ErYAl₂O₆ [Pmc2₁, orthorhombic] by DD-RSH-CAM (remark: 4f levels left out) -> calculated excess of the least direct gap over the band gap by DD-RSH-CAM 0.04 eV
AuScSe₂ [R3̄m, rhombohedral] by r2SCAN -> density 6.35 g/cm³, energy above competing phases 75 meV/atom, cohesive energy 4.32 eV/atom
SnAsSe3 [R3m] by r2SCAN+rVV10 -> formation energy -0.23 eV/atom
La4Zn2O [I4/mmm] by r2SCAN+rVV10 -> volume 26.6 Å³/atom
HoSeF [Pnma, orthorhombic] by rev-vdW-DF2 (remark: 4f moments left out) -> magnetic moment 0.00 μB/atom
trimanganese carbide [Pnma, orthorhombic] by r2SCAN, for the best-conducting or the mean polarisation (remark: above a zero of ε1 at 0.36 eV that is too damped to count) -> energy of the lowest plasmon for the best-conducting or the mean polarisation 17.45 eV
niobium ditelluride [P6₃mc, hexagonal], gap: HSE06, wavelength: 365, period: 100, width: 30, height: 150 by r2SCAN, with independent particles -> film's refractive index n at 365 nm 3.93, film's extinction coefficient k at 365 nm 1.86
Cd₂Si₂SbAs₃ [C2, monoclinic] by r2SCAN's bands fitted to HSE06's (with spin-orbit coupling) -> band gap of the bands used, in HSE06 with spin-orbit coupling 1.05 eV
La₄IrHg [F4̄3m, cubic] by r2SCAN -> magnetic moment 0.00 μB/atom
K₃AuSn₄ [Pmmn, orthorhombic], temperature: 300, mass of: K, mass: 85.5 by Boltzmann equation in r2SCAN+rVV10, with K's mass set to 85.5 -> share of the lattice thermal conductivity that is tunnelling between modes at 300 K by the Boltzmann equation in r2SCAN, with one element's mass changed 15.04 %, share of the heat-carrying phonons' scattering that is by four-phonon collisions at 300 K by the Boltzmann equation in r2SCAN, with one element's mass changed 17.5 %, free path beyond which half of the heat is carried at 300 K by the Boltzmann equation in r2SCAN, with one element's mass changed 12.6 nm, lattice thermal conductivity along a at 300 K by the Boltzmann equation in r2SCAN, with one element's mass changed 0.37 W/(m K), lattice thermal conductivity along b at 300 K by the Boltzmann equation in r2SCAN, with one element's mass changed 0.34 W/(m K), lattice thermal conductivity along c at 300 K by the Boltzmann equation in r2SCAN, with one element's mass changed 0.78 W/(m K)
HfV₂Ga₄ [I4/mmm, tetragonal] by r2SCAN -> density 8.65 g/cm³, energy above competing phases -44 meV/atom, cohesive energy 4.31 eV/atom, states at Fermi level 0.17 per eV per atom
ZnScGaO₄ [R3m, rhombohedral] by r2SCAN -> formation energy -2.58 eV/atom
RbPO3 [Pnma] by HSE06+D3 -> magnetic moment 0.00 μB/atom
wurtzite lanthanum nitride by r2SCAN+rVV10 -> lattice thermal conductivity along a at 300 K by the Boltzmann equation in r2SCAN 22.86 W/(m K), lattice thermal conductivity along b at 300 K by the Boltzmann equation in r2SCAN 22.86 W/(m K), lattice thermal conductivity along c at 300 K by the Boltzmann equation in r2SCAN 33.23 W/(m K), free path beyond which half of the heat is carried at 300 K by the Boltzmann equation in r2SCAN 59.3 nm, mean lattice thermal conductivity with one isotope of each element at 300 K by the Boltzmann equation in r2SCAN 26.32 W/(m K), share of the heat-carrying phonons' scattering that is by four-phonon collisions at 300 K by the Boltzmann equation in r2SCAN 4.6 %
CaCdSn [P-62m] by r2SCAN -> magnetic moment 0.00 μB/atom
lead-tin yellow type I(100) surface [P4₂/mbc, tetragonal] by r2SCAN -> surface energy 0.39 J/m2
CuMnInSe3 [Cm] by HSE06, on the structure from r2SCAN+rVV10 -> electronic permittivity in HSE06 6.99
zinc-blende InSb [F-43m], (110) surface by r2SCAN -> surface energy 0.45 J/m2
Y₂AuSi₃ [Fmmm, orthorhombic] by r2SCAN -> formation energy -0.85 eV/atom
BaO₃ [Aea2, orthorhombic] by PBE0 -> static dielectric constant 9.6
Ca₃Ga₂O₆ [P2₁, monoclinic], gap: HSE06, wavelength: 205, thickness: 500 by r2SCAN with independent particles and HSE06's gap, where absorption reaches 1 per μm (remark: by direct transitions alone, 0.25 eV above the indirect gap) -> photon energy at which absorption reaches 1 per μm 4.90 eV
Zn3Ga2O6 [R3m] by r2SCAN -> formation energy -1.80 eV/atom
bismuth selenide(100) surface [Pnma, orthorhombic] by r2SCAN+rVV10 -> ionization potential 5.54 eV
Ca3Ag4Ga4 [Immm], no spin by r2SCAN -> formation energy -0.37 eV/atom
Ru₂Al₃(112̄0) surface [P3̄m1, trigonal] by r2SCAN -> work function 4.65 eV
Sr3PdP4 [Immm] by r2SCAN -> volume 24.6 Å³/atom
LiInGe2O6 [C2/c] by HSE06 -> calculated band gap 4.40 eV
CuGa₂AsS₂(001) surface [I4̄m2, tetragonal] by r2SCAN -> ionization potential 5.02 eV
Bi₆ZrO₁₂ [P1, triclinic] by HSE06 -> formation energy -1.39 eV/atom
WSi [P4/nmm, tetragonal] by r2SCAN -> width of the hyperbolic range of photon energy 0.00 eV, chroma C* 2, lightness L* 78, redness a* -1, yellowness b* 2, least plasma energy over polarisations 3.40 eV
AgSbS₁₆F₆ [C2/c, monoclinic] by r2SCAN+rVV10 -> formation energy -0.77 eV/atom
ilmenite-type zinc metatitanate [R3̄, rhombohedral] by the Bethe-Salpeter equation (on r2SCAN's bands, from G0W0's gap) -> calculated photon energy of the first bright exciton (counted from G0W0's gap) 4.68 eV